DFT results

At the DFT (r2SCAN) level, orthorhombic FeW (space group #65) shows a DOS near E$_F$ (about ±0.4 eV) of 0.647 states/eV per atom and a maximum local spin moment of 2.405 μB. At the DFT-LDA level, monoclinic ReWS$_2$Se$_2$ (space group #6) (+3% (001) biaxial strain) shows a DOS near E$_F$ (about ±0.4 eV) of 0.419 states/eV per atom, an E(ε) − E(0) of 17.44 meV/atom and an average in-plane stress (tensile positive) of 5.113 GPa. According to DFT-LDA, orthorhombic IrNi (space group #74) has a DOS near E$_F$ (about ±0.4 eV) of 1.629 states/eV per atom and a maximum local spin moment of 0.000 μB. According to DFT (PBE), monoclinic MoW$_3$Te$_8$ (space group #6) (uniaxially strained by +1.5% along [001]) has a DOS near E$_F$ (about ±0.4 eV) of 0.298 states/eV per atom.